DFT results

[r2SCAN+rVV10] K2S4Te (P1): elastic shear modulus = 6 GPa, Young's modulus (Y) = 17 GPa
[r2SCAN] Zr3Ni4Sb4 (I-42m): ΔEf = -0.73 eV atom⁻¹
[r2SCAN] CsCl-type GaIr (Pm-3m): theoretical density = 15.69 g cm⁻³, energy relative to competing phases = 11 meV atom⁻¹, cohesive energy (E_coh) = 5.41 eV atom⁻¹, DOS at EF = 0.26 per eV per atom
[r2SCAN+rVV10] Au2Rb6Se (R-3m): volume = 45.4 Å³ per atom